Computed values

| Formula | Symmetry | Case | Method | Result |
|---|---|---|---|---|
| LiRhAl2 | Fm-3m, cubic | +1% biaxial strain in the (001) plane | PET-OMat-S (machine-learned potential) | lowest optical phonon at the zone centre (negative if imaginary) 194.6 cm⁻¹ |
| InAlO3 | Pm-3m | at 4 GPa | DFT (r2SCAN) | volume 10 Å³ per atom |